Computed values

r2SCAN+rVV10 gives ZrO2 + 3.12 at.% Be (cation basis), orthorhombic Pbca, antipolar, with 1.56% of O sites empty to balance the dopant charge (in-plane lattice fixed to the polar phase's (001) plane at -2% biaxial strain, most stable orientation of this phase, one Zr31BeO63 special quasirandom structure) an effective CN of Be of 3.0, an average first-shell bond length of Be of 1.570 Å, an effective CN of Zr of 6.7, an average first-shell bond length of Zr of 2.147 Å, an effective CN of O of 3.3 and an average first-shell bond length of O of 2.116 Å.